DFT results

Al on Zn's site in wurtzite ZnO (space group P63mc) (charge +1, C3v symmetry, local vibrational mode: the 3rd highest of 5, mostly of atoms other than the defect's Al) was studied in HSE06 at r²SCAN's lattice (remark: its lab check passed, but had no case like this), where its harmonic wavenumber equals 665 cm-1. Within r²SCAN+rVV10, the reaction O-Ni(EtCp)* + H2O → O-Ni(OH)* + EtCpH (co-reactant's ligand exchange; following O-H* + Ni(EtCp)2 → O-Ni(EtCp)* + EtCpH; the grafted Ni is bonded to one O and one OH of the surface) on α-cristobalite SiO2(101) with 4.9 single silanols per nm² (1.63 nm² cell) is found to have a length of the new Ni-O bond in the product of 1.79 Å. Within optB88-vdW//rev-vdW-DF2, the surface reaction H2(a) → 2 H(a) on ruthenium (0001) precovered with 1.9 Me-amd per square nanometre (1.59 nm² cell, Me-amd: N,N'-dimethylacetamidinate) (remark: not checked against measurements) is found to have a reaction energy (each species adsorbed separately) of -0.73 eV. An I atom (in I2Si; bonded to Si, and to Ta of the surface; one of 2 alike) of reacted SiI4 (split into I2Si (on Ta) and 2 × I (on Ta)) on uncovered, distorted (100) face of TaN in its cubic phase (at a coverage of 0.65/nm²) was studied in r²SCAN ΔSCF on r²SCAN+rVV10 geometries (remark: its lab check passed, but had no case like this; the thin slab distorts; the surface is metastable, as it has a lower form; the slab is probably too thin, so it may be 0.4 eV off; other products may be lower), where its core-level I 3d5/2 binding energy (from the Fermi level, calibrated to one measured line) equals 619.70 eV. a lone Os ad-atom on W(100) was studied in RPBE (remark: the same calculation in r2SCAN+rVV10 missed its lab check on metal adatoms), where its adsorption energy from the free atom (negative if bound) equals -7.605 eV. Within dielectric-dependent r²SCAN hybrid on r²SCAN geometries, N on Ge's site at the perfect screw dislocation in Ge (space group Fd-3m) (Burgers vector 1/2⟨110⟩, line along ⟨110⟩, core structure: glide set, reconstructed with a double period, one defect per 16.1 Å of line) (remark: the same calculation in r2SCAN missed its lab check in Si; an electronic state is unsure) is found to have a binding energy to the dislocation (positive if they attract, charge -1) of 1.65 eV. Within r2SCAN, (Mg, Hf) co-doped layered hexagonal AlN with 16.7% Mg and 16.7% Hf on the cation sites, layers held flat (film constrained in plane to the (0001) net of the wurtzite phase, equibiaxial strain +2%, alloy modeled by one Al32Mg8Hf8N48 SQS) (remark: not checked against measurements) is found to have a lattice constant a of 3.304 Å and a lattice constant c of 4.429 Å. Within r²SCAN with semicore states, an In atom (bonded to 5 O at 2.05 to 2.49 Å) in amorphous In-Ga-Zn oxide (In:Ga:Zn = 2:1:3) (defect-free, quenched sample 3) (remark: such values missed their lab check, which had only other elements; a learned potential made the glass) is found to have a quadrupole coupling C_Q of ¹¹⁵In of -193 MHz. An O atom (bonded to 3 In and 1 Zn; 3.00 Å from the defect) at an O vacancy holding one H (charge -1; as H on metal; the missing O was bonded to 1 In and 3 Zn; nearest metals Zn at 1.9 Å, Zn at 2.0 Å, Zn at 2.1 Å, In at 2.2 Å and Zn at 3.1 Å) in In-Zn-O in the amorphous phase (In:Zn at. ratio 1:3) was studied in LAK on r²SCAN geometries (remark: such values missed their lab check; a learned potential made the glass; it may ionize in a larger cell; metals trap two of the electrons, and in HSE06 such forms are almost never as stable as charge +1), where its quadrupole coupling C_Q of ¹⁷O equals -0.85 MHz. Within DD-PBE0 on HSE06 geometries, the Cl_C–Ti_Si pair in 4H-silicon carbide (4H polytype, charge +2, spin 1/2, on the quasi-cubic site of C and the quasi-cubic site of Si, about Cs symmetry, nucleus: Si with 3 C at 1.82 to 1.83 Å and 1 Cl at 2.28 Å, 3.9 Å from the atom with the most spin, mean of 2 alike) is found to have a net spin on the atom (in its Voronoi cell) of 0.010 electrons. Within r2SCAN, F in an interstitial site at the coincidence boundary between TiSi2(001) (C54 phase) and TiN(111) (N-terminated) (most stable interstitial site, one solute atom per 1.38 nm², matched at 7:19 surface cells, rotated by 4.2°, TiN strained by -3.1% and -3.6%, with a the shortest axis and c the longest) (remark: not checked against measurements; an idealized interface, with no sites tried inside the TiN) is found to have a segregation energy from an interstitial site in bulk TiSi2 (negative if bound) of -2.79 eV. Within r²SCAN on r²SCAN+rVV10 geometries, a C atom (in C2H3O2; bonded to 3 H and C) of reacted acetic acid (split into C2H3O2 (on Hf) and H (on O)) on pristine surface of amorphous HfO2 (at a coverage of 0.84/nm²) (remark: one small patch, and a learned potential made the glass; other products may be lower) is found to have a Bader charge of C (ground state) of 0.06 e, a Bader charge of C (with the core hole, counting its charge) of -1.10 e and an adsorbate's gain of Bader electrons with the core hole (which overstates the charge transfer) of 0.12. near-interface Zn_Hf in an a-HfO2/a-InGaZn4O7 stack (d = 1.0 Å from interface 2 into a-HfO2, local coordination 7 × O) was studied in HSE06 (remark: one site in one model), where its net spin moment (charge state +2) equals 0.00 μB, its length of the Zn atom's shortest bond, to O (charge state +2) equals 1.955 Å and its intrinsic atomic orbital (IAO) charge of the Zn atom (charge state +2) equals 1.52 e. An ordered monolayer of the sulfonic acid C8H18O3S (R-SO3H → RSO3* + H*, R = octyl, H* on a surface anion) on adsorbate-free rutile-type GeO2(110) (packing density 3.74 molecules/nm², 2 per supercell) was studied in rev-vdW-DF2 (remark: sensitive to the slab's thickness), where its number of gauche bonds in the tails equals 0 per cell, its mean number of bonds to the surface equals 1.5 per molecule and its mean bond length from the molecule's O to the surface's Ge equals 2.00 Å. An O atom (bonded to 3 Ga; 3.05 Å from the defect) at interstitial H (charge +1; as a hydroxyl; nearest metals Ga at 2.4 Å, Ga at 2.6 Å, Zn at 2.6 Å, Ga at 2.6 Å and Zn at 3.2 Å) in Ga-Zn-O in the amorphous phase (Ga:Zn at. ratio 2:1) was studied in LAK on r²SCAN geometries (remark: such values missed their lab check; a learned potential made the glass), where its quadrupole coupling C_Q of ¹⁷O equals 4.00 MHz. Within LAK on r²SCAN geometries, Zn2SnO4 (P4122) doped with Sb on 3.12% of the Zn sites (7.7×10²⁰ cm⁻³) (neutral dopant in a periodic supercell, site coordinated by 4 O, undoped r2SCAN lattice parameters, site symmetry 2, without SOC) (remark: the same calculation in HSE06 missed its lab check) is found to have a computed change in the band gap on doping (between the host-like band edges) of 0.318 eV. Within r²SCAN with semicore states, an O atom (bonded to 4 In at 2.17 to 2.22 Å) in amorphous In-Ga oxide (In:Ga = 2:1) (defect-free, quenched sample 5) (remark: such values missed their lab check; a learned potential made the glass; the sign means little, as η is near 1) is found to have a quadrupole coupling C_Q of ¹⁷O of -1.10 MHz. Nd-substituted SrZrO3 perovskite (2 Nd replacing Sr, 1 Sr vacancy, 8-f.u. cell) (stress-free Pm cell, most stable ordering found, pseudocubic frame with a ≤ b ≤ c, single-domain state at 0 K, strain held fixed) was studied in PBEsol (remark: the same calculation in r2SCAN+rVV10 missed its lab check; the cell is polar, so this may be a frozen ferroelectric's response), where its mean static permittivity equals 30.9, its static permittivity along a equals 33.5, its static permittivity along b equals 30.7 and its static permittivity along c equals 28.5. Within ωB97X-D3(BJ), the product complex of the gas-phase protolysis Ta((CH3)3CN)(N(CH3)2)3 + H2O2 → Ta((CH3)3CN)(N(CH3)2)2(OOH) + HN(CH3)2 (multiplicity = 1) is found to have a Ta-N distance (bond that the reaction breaks) of 2.38 Å, a Ta-N Mayer bond order (bond that the reaction breaks) of 0.34, a H-O distance (bond that the reaction breaks) of 2.66 Å, a H-O Mayer bond order (bond that the reaction breaks) of 0.00, a Ta-O distance (bond that the reaction forms) of 2.03 Å and a Ta-O Mayer bond order (bond that the reaction forms) of 1.09. [Co(C3H4N2)(H2O)5]³⁺ + C3H4N2 ⇌ [Co(C3H4N2)2(H2O)4]³⁺ + H2O in water (ligand, in any protonation state: pyrazole) was studied in r²SCAN-D4/SMD//B3LYP-D4 with 12 explicit outer waters (remark: the same calculation in ωB97M-V/SMD missed its lab check; the method's mean absolute error on like measurements is 2.9 log units), where its log10 of the binding constant at 25 °C equals 6.7. the surface reaction SiH4* → SiH3* + H* on silicon-terminated tetragonal MoSi2(112) precovered with 9.7 CO/nm² (1.24 nm² surface supercell) was studied in harmonic transition-state theory on RPBE//rev-vdW-DF2 (remark: the layer has a lower arrangement that the search missed; the surface itself rearranges; may include a further rebuilding of the surface), where its log10 of the reaction probability per collision from the gas (300 °C, if the layer doesn't block it) equals -30.4. Within rev-vdW-DF2//r²SCAN+rVV10, the reaction NH3(g) + Cl* → NH2* + HCl(g) (exchange with a surface group; the molecule's H atom bonds to the surface group's Cl atom, and the rest of the molecule stays on the surface) at a surface Al atom on AlN(10-10), otherwise clean (H on an adjacent N atom, 1.23 nm² surface cell) (remark: not checked against measurements) is found to have an adsorption energy before reaction (negative if bound) of -2.07 eV, a reaction energy (from the separated reactants to the separated products) of 1.30 eV, a reaction energy (from the separated reactants to the adsorbed products, before desorption) of 0.55 eV and a desorption energy of the gaseous product of 0.76 eV. The reaction Sn-O + HF → Sn-F + H-O of one molecule with one Sn-O bond in non-crystalline ZnSnO3 (at one 2 Å bond picked for a low transition state, with the attacked Sn bonded to 5 O, and the leaving O to 2 Sn and 1 Zn at angles of 126° and 132° to the bond, before the molecule comes) was studied in r²SCAN+rVV10 (remark: a learned potential made the glass), where its Bader charge of the attacked Sn equals 2.49 e and its Bader charge of the leaving O equals -1.28 e. Within RPBE on rescaled r²SCAN geometries, an extra C atom in amorphous Ta2N (in one cell, at the highest saddle of the easiest endless path, with nearby atoms Ta 2.01, Ta 2.02, Ta 2.21, Ta 2.25, Ta 2.51 Å away, without zero-point energy) (remark: not checked against measurements; a most stable site has a host atom moved to another place, and a lower one may have been missed; for H in metallic glasses such barriers are mostly above the measured ones; a learned potential made the glass) is found to have an activation energy of diffusion of 2.59 eV. Interstitial Ar diffusion in orthorhombic dinickel silicide (space group Pnma) (at the highest saddle along [010] from the kick-out minimum (Ar in the Si site), Ar with 5 Ni and 3 Si nearest neighbours, displaced Ni host atoms) was studied in r2SCAN, where its Bader charge of Ar equals -0.23 e and its Bader volume of Ar equals 12.8 Å³. Within r²SCAN with half a core hole, an O atom (neighbours Ga at 1.80 Å (which has 4 O), Ga at 1.89 Å (4 O), Zn at 2.14 Å (5 O)) in amorphous InGaZnO_x (In/Ga/Zn molar ratio 2/3/1) (quenched structure 7, no defects, broadening of 1 eV, energy axis shifted so the ZnO peak matches experiment) (remark: not checked against measurements; a learned potential made the glass) is found to have a peak cross-section of the O K-edge absorption (1st of 3 peaks) of 1.17 Mb, a peak cross-section of the O K-edge absorption (2nd of 3 peaks) of 1.13 Mb and a peak cross-section of the O K-edge absorption (3rd of 3 peaks) of 0.50 Mb. Within RPBE ΔSCF on r²SCAN+rVV10 geometries, an O atom (bonded to C and Ti, and to Ir of the surface; one of 3 alike) of intact adsorbed Ti(OiPr)4 on Ir(111) (clean surface) (at a coverage of 0.63/nm²) (remark: its lab check passed, but had no case like this) is found to have a core-level O 1s binding energy (from the Fermi level, calibrated to one measured line) of 531.35 eV. Within r2SCAN, polar orthorhombic (Pca21) ZrO2 with Be on 3.12% of the cation sites and compensating vacancies on 1.56% of the O sites ((111) film at 0% biaxial strain, one quasi-random Zr31BeO63 cell, uniform polarization reversal with the polar and spacer layers swapping roles) (remark: not checked against measurements) is found to have a switching barrier of 25.3 meV per formula unit, an energy of the reversed state relative to the start, with the dopants left in place of -5.4 meV per formula unit and a spontaneous polarization (half the charge switched along c) of 44.7 μC/cm². Within RPBE, tantalum substituted for tungsten at the (114)[1-10] symmetrical tilt grain boundary in C11b-structured WSi2 (solute concentration at the boundary of 1 atom/0.82 nm²) (remark: not checked against measurements) is found to have a segregation energy from a substitutional site in bulk WSi2 (negative if bound) (most stable site) of -0.31 eV. The band of the bend of SiH bonded to Ge and two Si (2 modes per cell) at the reacting site after the step SiH3CH3(g) → SiH2CH3* + H* (at two bonded surface atoms (bare Ge and bare Ge)) on (110)-oriented silicon with hydrogen surface termination outside the reaction site (1.3 nm² supercell) was studied in r²SCAN+rVV10 (remark: the product may have lower forms), where its harmonic wavenumber of the band's lowest mode equals 627 cm-1 and its harmonic wavenumber of the band's highest mode equals 639 cm-1. Within ωB97M-V/C-PCM//B3LYP-D4, the aqueous cleavage of the B-O bond of BF2-OSi(OH)3 (a cluster model of borosilicate glass) by OH⁻ with N(CH3)4⁺ (associative route in 1 M pre-associated etchant with 3 extra explicit solvent waters) (remark: this method missed its lab check) is found to have a Gibbs energy barrier at 25 °C (largest rise from the reactants or any minimum reached first) of 124.1 kJ/mol and a log10 of the Eyring rate per bond in s⁻¹ (25 °C, 1 mol/L of preassociated etchant) of -8.9. Within r²SCAN-D4/SMD//B3LYP-D4, the aqueous cleavage of the Sn-O bond of Sn(OH)3-OSn(OH)3 (a cluster model of SnO2) by H2PO4⁻ (3 further explicit waters, etchant at 1 mol/L, a path on which the metal first binds the new group) (remark: this method missed its lab check; includes the metal's uptake of water; the metal may hold too few waters; forms with a further bridge, which can be much lower, were left out) is found to have a Gibbs energy of the reactant complex relative to the separated reactants (25 °C) of -105.1 kJ/mol, a Gibbs energy of the first transition state relative to the separated reactants (Sn-O forms, 25 °C) of -96.9 kJ/mol, a Gibbs energy of the intermediate relative to the separated reactants (with the bond whole and a new group other than water on the metal, 25 °C) of -138.4 kJ/mol and a Gibbs energy of the product complex relative to the separated reactants (25 °C) of -105.5 kJ/mol.